Relaxed structures from a DFT study of a Ga dangling bond (backed by three As) near the interface of Al2O3 on In0.5Ga0.5As(110)

They can include metastable forms and reference structures, such as a clean host or a free molecule. Learned potentials proposed many of the starting structures, and made any amorphous part.

A reaction's end (Al60As54Ga30H4In24O90, charge +1, net moment 1 μB), relaxed in r2SCAN:
262
Lattice="11.849 0 0 0 12.4576 0 0.4713 -0.3127 30.4117" pbc="T T T"
As 1.67 4.149 0.119
As 1.639 8.257 0.166
As 7.359 8.284 0.175
As 1.65 0.008 0.293
As 7.823 4.167 0.431
Ga 3.106 6.217 0.468
Ga 9.071 1.924 0.652
Ga 8.896 6.48 0.667
Ga 8.934 10.048 0.732
Ga 2.783 2.124 0.846
Ga 2.747 10.322 0.793
As 7.729 12.302 0.795
H 8.54 12.316 2.075
In 0.235 4.148 2.331
In 0.287 8.24 2.418
In 6.125 4.186 2.492
As 10.452 6.219 2.55
In 6.062 8.231 2.46
In 0.18 12.377 2.477
As 10.501 2.05 2.623
As 4.468 2.138 2.614
As 4.442 6.183 2.566
As 4.411 10.277 2.595
As 10.459 10.261 2.634
In 5.851 12.416 2.688
As 1.744 -0.046 4.608
Ga 9.018 2.031 4.64
As 1.705 4.131 4.556
As 7.681 4.118 4.608
Ga 3.137 6.166 4.643
Ga 9.052 6.198 4.623
As 1.756 8.232 4.601
As 7.65 8.253 4.572
Ga 9.008 10.327 4.647
As 7.62 -0.044 4.656
Ga 3.075 2.068 4.68
Ga 3.082 10.321 4.68
In 0.128 4.103 6.649
In 0.126 8.254 6.646
In 0.139 -0.044 6.676
As 4.46 2.038 6.741
As 10.383 2.022 6.712
In 6.084 4.101 6.698
As 4.479 6.166 6.712
As 10.384 6.178 6.71
In 6.075 8.241 6.672
As 4.484 10.326 6.714
As 10.385 10.339 6.698
In 6.061 -0.038 6.759
Ga 3.089 6.172 8.748
As 1.728 8.252 8.729
As 1.736 -0.054 8.763
As 7.666 -0.046 8.826
Ga 3.08 2.037 8.802
Ga 9.035 2.025 8.797
As 1.714 4.104 8.754
As 7.67 4.094 8.795
Ga 9.032 6.174 8.79
As 7.675 8.249 8.76
Ga 3.097 10.324 8.754
Ga 9.027 10.335 8.761
In 11.995 -0.055 10.841
As 4.473 6.159 10.798
In 6.071 8.227 10.828
In 11.991 8.255 10.807
As 4.491 10.312 10.802
As 10.38 10.329 10.828
In 6.044 -0.035 10.886
As 4.444 2.024 10.889
As 10.398 2.025 10.882
In 6.064 4.08 10.868
In 12.002 4.09 10.86
As 10.398 6.166 10.878
Ga 3.127 6.159 12.846
Ga 8.928 10.351 12.826
As 1.792 -0.084 12.908
As 1.778 4.085 12.938
Ga 8.993 6.151 12.926
As 1.762 8.243 12.881
As 7.633 8.223 12.938
Ga 3.167 10.321 12.872
As 7.622 -0.003 12.974
Ga 3.144 2.012 13.004
Ga 9.025 2.027 12.952
As 7.626 4.087 12.988
In 11.889 -0.135 14.823
In 11.802 8.243 14.79
As 4.432 6.152 14.945
As 10.26 10.298 14.858
As 4.682 10.433 14.876
As 10.468 2.009 14.998
In 12.056 4.056 15.018
As 10.384 6.083 15.004
In 6.048 8.211 15.039
In 6.059 4.075 15.117
As 4.485 2.007 15.151
In 6.326 0.052 15.276
H 2.48 8.892 15.668
Ga 2.682 6.314 16.651
As 1.574 8.509 16.849
As 1.629 -0.028 16.928
Ga 8.928 10.268 16.933
Ga 3.298 10.588 16.875
Ga 2.851 2.074 17.025
As 7.939 3.806 17.013
Ga 9.003 6.004 17.048
As 7.59 8.061 17.177
As 1.488 4.243 17.311
As 7.829 -0.015 17.442
Ga 9.646 1.746 17.35
H 7.145 3.932 18.3
O 3.54 6.623 18.325
O 10.356 9.982 18.283
O 10.848 2.845 18.482
O 3.413 1.469 18.907
O 9.978 5.565 18.883
O 10.497 0.507 19.009
Al 11.343 4.462 19.145
O 4.977 4.083 19.152
Al 10.981 11.353 19.204
Al 2.109 0.165 19.298
Al 3.788 5.299 19.436
Al 3.839 7.873 19.531
O 5.121 9.08 19.512
Al 7.036 8.465 19.603
Al 9.738 9.116 19.727
O 8.05 9.894 19.666
O 0.794 11.196 19.717
O 8.756 7.681 19.896
Al 11.181 1.837 19.986
Al 4.025 2.699 20.013
O 6.267 11.575 20.078
O 2.765 4.094 20.246
O 3.208 11.271 20.2
O 1.117 1.372 20.29
Al 8.992 6.047 20.277
O 2.25 8.371 20.277
O 5.934 2.31 20.431
Al 6.245 4.028 20.404
O 0.696 5.704 20.41
Al 4.861 10.624 20.363
O 7.338 5.41 20.541
O 4.504 6.55 20.513
Al 1.88 10.116 20.523
O 11.292 8.553 20.647
Al 6.309 0.684 20.78
O 10.941 3.616 20.773
O 10.073 10.757 20.755
Al 8.091 11.207 20.767
Al 0.775 7.397 20.919
O 8.044 0.534 21.112
O 6.66 7.982 21.364
Al 1.651 4.619 21.516
Al 5.915 6.347 21.6
O 10.667 1.186 21.688
O 3.547 2.157 21.692
Al 1.86 1.793 21.826
O 5.422 4.528 21.906
O 9.819 5.941 21.892
Al 11.181 9.959 21.973
O 5.22 0.406 22.082
O 1.197 9.964 22.144
O 4.963 10.183 22.115
Al 9.009 1.411 22.243
Al 10.2 4.208 22.275
O 7.756 10.487 22.393
O 1.134 3.208 22.544
O 8.737 3.145 22.618
Al 6.451 9.263 22.557
O 2.62 5.454 22.724
O 0.563 7.081 22.717
O 1.415 0.5 22.977
Al 4.816 1.971 23.018
Al 10.622 7.154 23.028
Al 11.465 0.426 23.072
O 5.192 6.612 23.175
O 10.415 8.884 23.166
O 11.037 11.241 23.295
Al 4.745 11.606 23.258
Al 4.324 5.04 23.353
O 8.941 0.435 23.718
O 11.128 4.399 23.749
Al 1.963 9.671 23.723
O 2.888 8.187 23.825
O 6.447 1.959 23.893
Al 1.963 6.626 23.934
Al 7.954 11.385 23.957
Al 7.584 3.299 24.126
O 4.274 3.424 24.057
O 3.206 10.895 24.149
O 4.084 0.735 24.176
O 6.138 8.744 24.187
O 6.254 11.684 24.19
Al 0.464 3.003 24.333
O 11.176 1.566 24.378
Al 4.524 7.664 24.414
Al 2.339 0.574 24.51
O 10.127 6.73 24.649
Al 10.71 10.036 24.598
O 6.914 4.76 24.652
O 3.597 6.036 24.919
O 0.688 9.677 24.909
O 2.062 2.249 24.973
O 8.857 10.263 24.955
Al 9.496 1.277 25.245
Al 5.993 0.649 25.299
Al 11.234 5.346 25.294
O 8.815 2.92 25.357
O 0.906 6.409 25.405
Al 3.695 2.805 25.6
O 12.091 3.85 25.89
Al 6.553 8.524 25.909
O 7.723 0.461 25.966
Al 3.328 11.042 25.992
O 2.046 -0.196 26.057
O 7.522 7.026 26.077
O 4.817 8.197 26.132
Al 9.271 7.047 26.182
O 5.025 1.821 26.349
Al 6.85 5.324 26.287
O 4.941 11.493 26.308
O 10.77 10.336 26.366
Al 3.778 5.623 26.656
O 2.99 4.002 26.756
O 10.192 5.658 26.783
O 2.519 9.722 26.829
Al 0.649 9.962 26.773
Al 8.984 10.114 26.792
O 10.086 1.424 26.891
O 7.135 9.838 26.929
O 5.373 5.45 27.079
Al 8.986 3.067 27.162
Al 1.181 6.837 27.156
Al 1.324 3.683 27.296
O 9.449 8.389 27.302
O 2.899 6.978 27.44
O 7.734 4.328 27.483
Al 3.734 8.581 27.53
O 12.145 8.295 27.588
Al 7.928 0.354 27.738
Al 5.761 10.755 27.702
O 0.947 1.98 27.834
Al 1.759 0.324 27.85
O 0.739 5.295 27.967
O 0.493 11.463 27.97
O 9.08 11.478 27.988
Al 4.969 1.234 28.099
O 3.405 0.561 28.237
O 6.287 -0.102 28.307
Al 11.088 1.864 28.253
O 8.033 2.009 28.272
O 10.406 3.515 28.325
Al 10.854 5.22 28.373
O 4.733 9.608 28.488
Al 10.667 8.269 28.637
Al 10.725 11.493 28.804
Al 6.95 3.344 28.859
O 5.426 2.597 29.043
O 10.514 6.622 29.367
O 10.7 0.72 29.516
O 10.588 9.826 29.506
H 4.654 5.915 29.738

A reaction's end (Al60As54Ga30H4In24O90, charge +1, net moment 1 μB), relaxed in r2SCAN:
262
Lattice="11.849 0 0 0 12.4576 0 0.4713 -0.3127 30.4117" pbc="T T T"
As 1.654 4.139 0.128
As 1.625 8.248 0.173
As 7.355 8.278 0.172
As 1.635 12.453 0.3
As 7.818 4.163 0.43
Ga 3.092 6.206 0.475
Ga 9.067 1.92 0.65
Ga 8.893 6.476 0.664
Ga 8.93 10.046 0.727
Ga 2.732 10.312 0.808
As 7.723 12.298 0.796
Ga 2.763 2.111 0.857
H 8.531 12.311 2.077
In 0.22 4.138 2.34
In 0.274 8.232 2.426
In 6.114 4.176 2.49
In 6.053 8.22 2.457
In 0.165 12.368 2.484
As 10.486 2.041 2.631
As 4.455 2.127 2.62
As 4.43 6.173 2.571
As 10.439 6.211 2.555
As 4.401 10.266 2.605
As 10.444 10.251 2.639
In 5.839 12.406 2.689
Ga 8.999 2.019 4.647
As 1.691 4.12 4.565
As 7.663 4.107 4.613
Ga 3.122 6.156 4.649
Ga 9.035 6.187 4.627
As 1.741 8.221 4.611
As 7.632 8.241 4.576
As 1.729 12.4 4.614
Ga 3.061 2.057 4.687
Ga 3.068 10.309 4.69
Ga 8.991 10.314 4.652
As 7.601 12.402 4.665
In 0.12 -0.057 6.679
As 10.363 2.008 6.721
In 0.11 4.089 6.655
In 6.064 4.089 6.703
As 4.455 6.153 6.724
As 10.367 6.165 6.715
In 0.109 8.241 6.657
In 6.054 8.228 6.676
As 4.463 10.313 6.728
As 10.367 10.325 6.704
In 6.042 -0.051 6.77
As 4.441 2.026 6.752
As 1.712 -0.066 8.77
As 7.645 -0.061 8.84
Ga 3.059 2.023 8.812
Ga 9.015 2.008 8.807
As 1.685 4.085 8.769
As 7.652 4.078 8.801
Ga 3.059 6.157 8.759
Ga 9.012 6.158 8.792
As 1.699 8.239 8.75
As 7.656 8.235 8.763
Ga 3.072 10.31 8.769
Ga 9.007 10.321 8.768
In 11.968 -0.069 10.845
As 4.453 6.142 10.8
In 6.047 8.213 10.826
In 11.957 8.239 10.83
As 4.473 10.301 10.813
As 10.348 10.317 10.843
In 6.028 -0.052 10.905
As 4.426 2.008 10.9
As 10.351 2.001 10.91
In 6.044 4.067 10.871
In 11.967 4.065 10.875
As 10.37 6.146 10.884
Ga 8.899 10.336 12.847
As 1.784 -0.106 12.905
As 1.758 4.071 12.943
Ga 3.121 6.136 12.854
Ga 8.978 6.132 12.94
As 1.763 8.22 12.877
As 7.613 8.203 12.931
Ga 3.149 10.281 12.879
As 7.551 -0.042 13.038
Ga 3.118 2.001 13.01
Ga 8.953 2.005 12.977
As 7.58 4.082 13.008
In 11.821 -0.131 14.756
In 11.906 8.269 14.842
As 10.262 10.263 14.853
As 10.439 2.026 14.982
In 12.029 4.077 15.018
As 4.379 6.142 14.976
As 10.398 6.126 14.986
In 6.05 8.163 15.034
As 4.569 10.336 14.954
In 6.012 4.062 15.142
As 4.432 1.989 15.182
In 6.234 -0.005 15.363
H 2.808 11.921 16.336
Ga 2.61 6.378 16.677
Ga 3.153 9.722 16.85
As 1.541 0.086 16.906
Ga 8.937 10.271 16.931
As 7.933 3.83 17.003
Ga 9.028 6.021 17.036
Ga 2.801 2.188 17.051
As 7.595 8.064 17.176
As 1.203 8.301 17.152
Ga 9.615 1.784 17.322
As 1.459 4.282 17.321
As 7.838 -0.017 17.465
H 7.183 3.948 18.315
O 3.581 6.642 18.305
O 10.356 9.994 18.282
O 10.832 2.849 18.469
O 3.423 1.483 18.886
O 9.976 5.561 18.871
O 10.559 0.499 18.971
O 4.997 4.087 19.137
Al 11.344 4.466 19.135
Al 10.999 11.344 19.213
Al 2.153 0.159 19.294
Al 3.817 5.315 19.416
Al 3.866 7.889 19.524
O 5.169 9.082 19.529
Al 7.054 8.466 19.611
Al 9.757 9.112 19.723
O 8.071 9.893 19.676
O 0.83 11.201 19.682
O 8.773 7.679 19.885
Al 11.193 1.835 19.965
Al 4.04 2.708 20.001
O 6.288 11.581 20.077
O 2.789 4.11 20.229
O 3.238 11.268 20.165
O 1.138 1.371 20.265
Al 9.003 6.047 20.27
O 2.295 8.37 20.32
O 5.945 2.315 20.424
Al 6.258 4.034 20.398
O 0.699 5.699 20.406
Al 4.889 10.625 20.368
O 7.352 5.412 20.541
O 4.537 6.556 20.497
Al 1.901 10.112 20.506
O 11.305 8.563 20.651
Al 6.327 0.692 20.776
O 10.948 3.611 20.759
O 10.096 10.768 20.756
Al 8.108 11.213 20.767
Al 0.791 7.399 20.889
O 8.063 0.543 21.104
O 6.69 7.981 21.376
Al 1.67 4.625 21.501
Al 5.934 6.351 21.599
O 10.684 1.182 21.671
O 3.558 2.16 21.676
Al 1.87 1.797 21.808
O 5.433 4.53 21.9
O 9.835 5.944 21.882
Al 11.196 9.962 21.975
O 5.233 0.411 22.075
O 1.211 9.993 22.131
O 4.98 10.189 22.118
Al 9.029 1.418 22.235
Al 10.217 4.212 22.262
O 7.771 10.498 22.394
O 1.147 3.213 22.526
O 8.755 3.15 22.611
Al 6.471 9.268 22.56
O 2.633 5.458 22.714
O 0.578 7.091 22.701
O 1.428 0.506 22.962
Al 4.826 1.979 23.007
Al 10.639 7.159 23.016
Al 11.479 0.428 23.061
O 5.202 6.616 23.17
O 10.427 8.889 23.167
Al 4.334 5.045 23.346
O 11.047 11.248 23.296
Al 4.759 11.614 23.256
O 8.954 0.445 23.712
O 11.145 4.404 23.736
Al 1.972 9.679 23.71
O 2.899 8.196 23.82
O 6.457 1.967 23.886
Al 1.971 6.635 23.919
O 4.282 3.429 24.048
Al 7.966 11.397 23.959
Al 7.599 3.305 24.117
O 3.213 10.905 24.141
O 4.095 0.743 24.165
O 6.149 8.749 24.187
O 6.265 11.694 24.188
Al 0.478 3.009 24.318
O 11.189 1.574 24.363
Al 4.534 7.668 24.408
Al 2.351 0.576 24.498
O 6.926 4.764 24.646
O 10.137 6.73 24.638
Al 10.72 10.042 24.596
O 3.605 6.041 24.911
O 0.701 9.685 24.901
O 2.072 2.252 24.961
O 8.868 10.272 24.954
Al 9.515 1.287 25.235
Al 6.006 0.662 25.29
Al 11.244 5.35 25.283
O 8.828 2.927 25.35
O 0.916 6.414 25.394
Al 3.702 2.808 25.59
O 12.1 3.852 25.878
Al 6.562 8.525 25.908
O 2.057 -0.189 26.049
O 7.733 0.468 25.959
Al 3.334 11.044 25.985
O 7.533 7.027 26.072
O 4.826 8.197 26.128
Al 9.282 7.049 26.172
O 5.029 1.822 26.343
Al 6.859 5.327 26.28
O 4.946 11.492 26.304
O 10.78 10.334 26.364
Al 3.786 5.627 26.648
O 2.998 4.004 26.747
O 10.204 5.661 26.775
O 2.526 9.724 26.825
Al 0.659 9.963 26.767
Al 8.993 10.115 26.789
O 10.1 1.43 26.883
O 7.144 9.839 26.927
O 5.381 5.451 27.071
Al 1.189 6.839 27.147
Al 8.996 3.07 27.156
Al 1.331 3.685 27.284
O 9.458 8.389 27.297
O 2.907 6.98 27.435
O 7.743 4.329 27.477
Al 3.743 8.583 27.523
O 12.154 8.296 27.583
Al 7.934 0.356 27.73
Al 5.767 10.755 27.697
Al 1.766 0.329 27.838
O 0.954 1.984 27.827
O 0.748 5.295 27.958
O 0.501 11.468 27.963
O 9.089 11.482 27.982
Al 4.972 1.234 28.094
O 3.408 0.563 28.241
O 6.293 -0.101 28.3
Al 11.095 1.867 28.252
O 8.044 2.01 28.265
O 10.414 3.519 28.321
Al 10.864 5.223 28.366
O 4.742 9.606 28.484
Al 10.675 8.269 28.633
Al 10.732 11.494 28.8
Al 6.957 3.344 28.851
O 5.433 2.599 29.031
O 10.518 6.622 29.363
O 10.702 0.722 29.513
O 10.59 9.827 29.502
H 4.638 5.903 29.743

A reaction's end (Al60As54Ga30H4In24O90, charge +1, net moment 1 μB), relaxed in r2SCAN:
262
Lattice="11.849 0 0 0 12.4576 0 0.4713 -0.3127 30.4117" pbc="T T T"
As 1.656 4.144 0.122
As 1.626 8.25 0.166
As 7.354 8.284 0.165
As 1.634 -0.002 0.297
As 7.822 4.171 0.43
Ga 3.093 6.21 0.468
Ga 9.069 1.928 0.645
Ga 8.894 6.484 0.659
Ga 8.928 10.052 0.722
Ga 2.765 2.114 0.843
Ga 2.736 10.315 0.792
As 7.727 12.305 0.794
H 8.536 12.32 2.075
In 0.221 4.142 2.331
In 0.276 8.235 2.417
In 6.053 8.223 2.449
In 6.115 4.178 2.482
As 10.441 6.215 2.547
In 0.164 12.368 2.477
As 10.488 2.044 2.626
As 4.457 2.129 2.606
As 4.431 6.175 2.564
As 4.402 10.269 2.591
As 10.444 10.253 2.633
In 5.841 12.408 2.68
Ga 9.002 2.02 4.639
As 1.692 4.12 4.556
As 7.666 4.107 4.604
Ga 3.123 6.156 4.639
Ga 9.037 6.187 4.616
As 1.743 8.222 4.6
As 7.634 8.241 4.567
Ga 8.992 10.314 4.643
As 1.729 12.399 4.606
Ga 3.06 2.056 4.669
Ga 3.069 10.31 4.672
As 7.604 12.401 4.656
In 0.11 4.087 6.646
In 0.112 8.238 6.646
In 0.122 -0.061 6.672
As 4.442 2.022 6.731
As 10.365 2.005 6.714
In 6.062 4.085 6.687
As 4.459 6.152 6.711
As 10.368 6.163 6.703
In 6.057 8.226 6.665
As 4.466 10.311 6.708
As 10.368 10.322 6.695
In 6.044 -0.054 6.757
Ga 3.067 6.156 8.745
As 1.703 8.234 8.737
Ga 3.074 10.307 8.742
As 1.712 -0.07 8.764
As 7.647 -0.068 8.831
Ga 3.057 2.019 8.784
Ga 9.013 2.006 8.796
As 1.692 4.086 8.756
As 7.648 4.071 8.784
Ga 9.01 6.147 8.775
As 7.657 8.228 8.754
Ga 9.008 10.313 8.755
In 11.976 -0.071 10.848
As 4.458 6.137 10.791
In 6.051 8.206 10.819
In 11.94 8.212 10.803
As 4.466 10.287 10.789
As 10.362 10.311 10.82
In 6.003 -0.054 10.875
As 4.429 2.014 10.867
As 10.374 2.006 10.886
In 6.056 4.066 10.864
In 11.99 4.068 10.872
As 10.361 6.126 10.866
Ga 3.123 6.125 12.842
Ga 3.051 10.247 12.785
Ga 8.951 10.317 12.841
As 1.76 -0.112 12.918
As 1.772 4.052 12.948
Ga 8.991 6.122 12.935
As 1.709 8.175 12.862
As 7.632 8.207 12.917
As 7.609 -0.046 12.96
Ga 3.128 1.973 12.968
Ga 9.012 2.021 12.962
As 7.594 4.074 12.999
As 10.297 10.282 14.848
In 11.897 -0.129 14.887
In 11.903 8.254 14.884
As 4.267 10.041 14.948
As 10.476 2.018 14.999
In 12.061 4.073 15.046
As 10.404 6.108 14.978
As 4.378 6.17 14.968
In 6.106 8.149 15.041
As 4.468 2 15.135
In 6.021 4.112 15.134
H 4.899 11.428 15.104
In 6.567 0.388 15.323
Ga 2.599 6.373 16.685
As 1.668 -0.141 16.95
Ga 8.973 10.275 16.915
Ga 2.85 2 17.044
As 7.944 3.833 17
Ga 9.048 6.019 17.037
Ga 2.824 10.071 16.962
As 7.621 8.081 17.181
As 1.159 8.25 17.197
As 1.528 4.199 17.321
Ga 9.685 1.785 17.36
As 7.893 0.006 17.498
H 7.168 3.958 18.295
O 3.592 6.652 18.294
O 10.361 10.029 18.287
O 10.857 2.869 18.485
O 3.427 1.468 18.915
O 9.989 5.573 18.869
O 10.512 0.533 19.023
O 5.001 4.093 19.141
Al 11.372 4.489 19.146
Al 11.003 11.382 19.22
Al 2.121 0.163 19.314
Al 3.821 5.325 19.407
Al 3.863 7.907 19.506
O 5.169 9.099 19.521
Al 7.052 8.49 19.612
Al 9.761 9.134 19.724
O 8.071 9.916 19.67
O 0.806 11.213 19.757
O 8.773 7.698 19.876
Al 11.196 1.863 19.995
Al 4.039 2.718 20.006
O 6.286 11.597 20.08
O 2.796 4.124 20.234
O 3.229 11.286 20.21
O 1.132 1.393 20.289
Al 9.007 6.064 20.265
O 2.295 8.376 20.324
O 5.951 2.326 20.434
Al 6.26 4.045 20.404
O 0.701 5.703 20.397
Al 4.883 10.641 20.368
O 7.356 5.424 20.533
O 4.54 6.573 20.485
Al 1.907 10.119 20.533
O 11.299 8.572 20.658
Al 6.327 0.702 20.788
O 10.947 3.631 20.77
O 10.087 10.779 20.764
Al 8.115 11.222 20.781
Al 0.789 7.408 20.88
O 8.062 0.551 21.118
O 6.694 7.996 21.374
Al 1.677 4.637 21.505
Al 5.93 6.368 21.593
O 10.684 1.206 21.695
O 3.563 2.178 21.687
Al 1.876 1.812 21.824
O 5.44 4.549 21.904
O 9.832 5.96 21.881
Al 11.2 9.977 21.977
O 5.233 0.423 22.086
O 4.983 10.2 22.12
Al 9.026 1.43 22.247
O 1.212 9.985 22.154
Al 10.21 4.228 22.269
O 7.772 10.506 22.403
O 1.152 3.229 22.538
O 8.748 3.164 22.619
Al 6.47 9.277 22.564
O 2.64 5.471 22.717
O 0.578 7.09 22.695
O 1.431 0.52 22.977
Al 4.828 1.99 23.016
Al 10.641 7.175 23.014
Al 11.482 0.442 23.074
O 5.201 6.635 23.166
O 10.434 8.903 23.173
Al 4.341 5.059 23.349
O 11.051 11.261 23.302
Al 4.759 11.622 23.26
O 8.953 0.455 23.723
O 11.139 4.412 23.742
Al 1.975 9.687 23.726
O 2.899 8.204 23.832
O 6.458 1.977 23.895
Al 1.973 6.645 23.918
Al 7.965 11.406 23.967
Al 7.596 3.317 24.125
O 4.287 3.442 24.054
O 4.097 0.754 24.176
O 6.151 8.76 24.192
O 3.219 10.912 24.151
O 6.264 11.702 24.196
Al 0.477 3.022 24.325
O 11.192 1.584 24.379
Al 4.536 7.68 24.413
Al 2.353 0.592 24.511
O 10.139 6.744 24.636
Al 10.723 10.055 24.602
O 6.921 4.776 24.654
O 3.615 6.051 24.916
O 0.702 9.697 24.915
O 2.075 2.267 24.972
O 8.868 10.281 24.961
Al 9.515 1.298 25.243
Al 6.004 0.672 25.297
Al 11.245 5.364 25.283
O 8.827 2.938 25.357
O 0.918 6.426 25.394
Al 3.707 2.824 25.596
O 12.102 3.868 25.883
Al 6.564 8.539 25.913
O 7.73 0.478 25.968
Al 3.337 11.056 25.992
O 2.062 -0.176 26.059
O 7.534 7.041 26.075
O 4.828 8.212 26.134
Al 9.284 7.063 26.17
Al 6.86 5.341 26.288
O 4.947 11.507 26.317
O 5.031 1.836 26.351
O 10.78 10.351 26.372
Al 3.791 5.64 26.653
O 3.002 4.019 26.754
O 10.205 5.676 26.775
O 2.529 9.739 26.834
Al 0.66 9.977 26.775
Al 8.993 10.127 26.794
O 10.097 1.44 26.892
O 7.144 9.851 26.935
O 5.384 5.468 27.084
Al 1.192 6.851 27.146
Al 8.995 3.082 27.162
Al 1.334 3.699 27.286
O 9.459 8.401 27.298
O 2.909 6.993 27.438
O 7.744 4.343 27.483
Al 3.745 8.595 27.529
O 12.155 8.307 27.586
Al 7.934 0.368 27.737
Al 5.768 10.768 27.707
Al 1.768 0.342 27.844
O 0.955 1.997 27.83
O 0.751 5.309 27.96
O 0.502 11.482 27.969
O 9.087 11.493 27.989
Al 4.974 1.248 28.1
O 6.294 -0.088 28.312
O 3.409 0.582 28.254
Al 11.097 1.881 28.254
O 8.041 2.023 28.271
O 10.414 3.532 28.325
Al 10.866 5.236 28.364
O 4.741 9.619 28.494
Al 10.677 8.28 28.632
Al 10.732 11.506 28.801
Al 6.956 3.358 28.854
O 5.432 2.613 29.04
O 10.518 6.633 29.364
O 10.704 0.736 29.516
O 10.591 9.837 29.502
H 4.641 5.907 29.739
